Computed values

Calculations on Ac4CoCl5 in Immm, orthorhombic with HSE yield a calculated E_g of 0.00 eV.